[r²SCAN+rVV10] ScIrCl6 (C2): E_f = -1.62 eV per atom
[r²SCAN+rVV10] C12H16N6Zn (Fddd): E_f = -0.09 eV per atom
[r²SCAN] Sr3Ni4Si4 (Immm): E_f = -0.47 eV per atom
[r²SCAN] Mn2CrGa (Fm-3m): E_f = -0.15 eV per atom
[r²SCAN] Sr2MgGa (Fm-3m): E_f = -0.21 eV per atom
[r²SCAN] alpha-BiB3O6: E_f = -2.29 eV per atom
[r²SCAN+rVV10] Sc5Se8 (C2/m): E_f = -1.82 eV per atom
[r²SCAN] LaMgNi2As2 (P-3m1): E_f = -0.85 eV per atom
[r²SCAN] Cu2AgZn2 (C2/m): E_f = -0.03 eV per atom
[r²SCAN] Li2BaAsP (I4mm): E_f = -1.00 eV per atom
[r²SCAN+rVV10] ZrGeTeSe3 (Cmc2_1): E_f = -0.83 eV per atom
[r²SCAN] RbPu3F10 (Fm-3m): E_f = -3.97 eV per atom
[r²SCAN] TiPt2 (Cmcm): E_f = -0.93 eV per atom
[r²SCAN] Rh5Zn (Cmmm): E_f = -0.09 eV per atom
[r²SCAN+U] FeCrV4O12 (C2): E_f = -2.25 eV per atom
[r²SCAN] Zr2IrSi2 (P4/mbm): E_f = -1.10 eV per atom